r2SCAN+rVV10 predicts that Sc-doped wurtzite AlN (50% of cations replaced), dopants in full columns along [0001] (stress-free, Al24Sc24N48 cell) has an effective CN of Al of 4.0, a mean bond length of aluminum atoms of 1.907 Å, an effective CN of Sc of 4.0, a mean bond length of scandium atoms of 2.094 Å, an effective CN of N of 3.7 and a mean bond length of nitrogen atoms of 1.979 Å.
r2SCAN+rVV10 predicts that non-polar orthorhombic (Pbcn) Hf0.5Zr0.5O2 with Al on 6.25% of the cation sites and Ta on 6.25% of the cation sites (stress-free, one quasi-random Hf14Zr14Al2Ta2O64 cell) has an effective CN of Al of 5.9, a mean bond length of aluminum atoms of 1.951 Å, an effective CN of Hf of 5.7, a mean bond length of hafnium atoms of 2.076 Å, an effective CN of Zr of 5.8 and a mean bond length of zirconium atoms of 2.095 Å.
r2SCAN+rVV10 predicts that layered hexagonal (held flat) Al0.67Sc0.33N with Ga on 8.33% of the cation sites (clamped to the wurtzite phase's (0001) plane at 0% biaxial strain, one quasi-random Al28Sc16Ga4N48 cell) has an effective CN of Al of 3.5, a mean bond length of aluminum atoms of 1.859 Å, an effective CN of Sc of 4.3, a mean bond length of scandium atoms of 2.044 Å, an effective CN of Ga of 3.3 and a mean bond length of gallium atoms of 1.876 Å.
r2SCAN+rVV10 gives non-polar orthorhombic (Pbcn) HfO2 with Al on 3.12% of the cation sites and Nb on 3.12% of the cation sites (stress-free, one quasi-random Hf30AlNbO64 cell) an effective CN of Al of 5.9, a mean bond length of aluminum atoms of 1.957 Å, an effective CN of Hf of 5.8, a mean bond length of hafnium atoms of 2.079 Å, an effective CN of Nb of 5.7 and a mean bond length of niobium atoms of 1.983 Å.